Simulation summary

1. O vacancy with 2 Al substituting for 2 neighboring Hf near the a-HfO2/a-In2O3 interface, 2.0 Å into the a-HfO2 from interface 1: TASK (remark: one site in one model; shallow levels aren't counted; the defect moves or rebonds away from this site; a nearby site is lower; a lower state of another sort isn't counted; includes a wider rearrangement of the stack) energetically favored charge state with the Fermi level at the top of the valence band of amorphous In2O3 2 e, stable defect charge for the Fermi level at the bottom of the conduction band of amorphous In2O3 0.00 e